DFT results

Q: What does r2SCAN+rVV10 give for YNiAlGa (Cmc21)?
A: The volume is 17.3 Å³ per atom.

Q: What does rMS-RPBEl give for the orthorhombic CoSi (100) surface (Pnma) (10.6 Å thin film) (remark: doubtful: it includes the strain energy of another functional's geometry)?
A: The surface energy is 2.79 J/m².

Task: estimate the DFT-PBEsol result for the monoclinic CoNiInSb (100) surface (P21) (9.7 Å thin film).
Answer: work function 4.46 eV

Q: What does BEEF-vdW give for the cubic MgRuCoSi (110) surface (F-43m) (10.3 Å thin film)?
A: The work function is 4.43 eV.

Task: estimate the r2SCAN+SOC result for the (001) surface of Au6Ag5Ge (Immm) (6.1 Å film) (remark: doubtful: it includes the strain energy of another functional's geometry).
Answer: surface energy 1.08 J/m²

Task: estimate the DFT (r2SCAN) result for Cu replacing Mo (Cu_Mo) in β-Mn-type Mo3Al2C (on 1 of 12 sublattice sites).
Answer: density of states within about 0.4 eV of the Fermi level 0.525 states/eV per atom

Q: What does HISS give for a sheet of ScSb5Se6Te3 (Cm) (2 layers) (remark: doubtful)?
A: The electron affinity is 3.70 eV.

Task: estimate the HISS result for tetragonal Fe4Pt5 (I4/mmm).
Answer: theoretical band gap 0.00 eV

Q: What does hybrid DFT (HSE06) give for Ga replacing Cd (Ga_Cd) in orthorhombic Fr2CdSe2 (Ibam) (on 1 of 6 sublattice sites) (remark: doubtful: it includes the strain energy of another functional's geometry)?
A: The substitution energy is 1.09 eV.

Q: What does sX-LDA give for Be2HgZn3S6 (C2)?
A: The theoretical smallest direct gap is 2.809 eV.

Task: estimate the PET-OMAD-S (machine-learned potential) result for monoclinic Zr8CN2 (C2/m).
Answer: lowest optical phonon at the zone centre (negative if imaginary) 44.73 cm⁻¹

Task: estimate the MS1 result for the tetragonal TiRuPtAl (110) surface (P4mm) (11.1 Å thin film).
Answer: density of states within about 0.2 eV of the Fermi level 0.368 states/eV per atom

Task: estimate the r2SCAN+D3(BJ) result for a neutral interstitial Cu atom (Cu_i) in orthorhombic MoVS3Se (Pmm2) (pure-element reservoirs, 24-atom supercell).
Answer: formation energy -0.55 eV

Q: What does DFT (r2SCAN) give for tetragonal Ta4Ru3Al (P4/mmm)?
A: The density of states within about 0.2 eV of the Fermi level is 0.820 states/eV per atom.

Task: estimate the DFT-PBEsol result for Sc3Pt2In (P4/mmm).
Answer: volume 18.8 Å³ per atom

Q: What does DFT (r2SCAN) give for a neutral Ta interstitial in Ta2CSi (P63/mmc) (32-atom cell)?
A: The largest shift of a host atom is 1.912 Å.

Task: estimate the SevenNet-l3i5 (machine-learned potential) result for a neutral missing Ni atom (v_Ni) in cubic NiAl12 (Im-3) (Ni-rich case, periodic cell with 52 atoms).
Answer: formation energy 2.10 eV

Task: estimate the DFT-PBEsol result for ZrTaPtGe2 (Cm).
Answer: density of states within about 0.4 eV of the Fermi level 0.485 states/eV per atom, shear modulus (Hill average) 51.37 GPa, Young's modulus (Hill average) 140.8 GPa, highest zone-centre vibration of the computed cell 278.6 cm⁻¹, Poisson's ratio (Hill average) 0.370 and longitudinal speed of sound in a polycrystal 4.550 km/s

Q: What does BEEF-vdW give for a neutral missing Sc atom (v_Sc) (next to 3 Se and 3 Te) in triclinic ScSbSe2Te (P1) (simulation box of 30 atoms)?
A: The theoretical widest gap near the Fermi level is 0.404 eV and the theoretical gap between filled and empty levels is 0.000 eV.

Task: estimate the OFR2 result for Ba2MgZn3Ga4 (P-4m2).
Answer: density of states within about 0.4 eV of the Fermi level 0.514 states/eV per atom

Task: estimate the DFT-PBEsol result for RbAlSe2 (C2/c).
Answer: mean electronic relative permittivity 4.128, onset of strong absorption (10 per μm) 3.701 eV, reflectance at 589 nm 16.16 %, refractive index at 589 nm 2.345, extinction coefficient at 589 nm 0.000 and refractive index at 193 nm 2.122

Q: What does TASK give for orthorhombic ordered Ga0.2Al0.8P0.8As0.2 (Imm2)?
A: The hole mass (harmonic mean over directions) is 0.391 m_e.

Task: estimate the AM05 result for a neutral missing Mg atom (v_Mg) (next to 2 Cu and 10 Mg) in hexagonal Mg14NbCu (P-6m2) (pure-element reservoirs, 48-atom supercell) (remark: doubtful: it includes the strain energy of another functional's geometry).
Answer: formation energy 0.84 eV

Task: estimate the HSE03 result for a nanosheet of monoclinic ZrSnPtS6 (Cm) (1 monolayer).
Answer: theoretical band gap 1.94 eV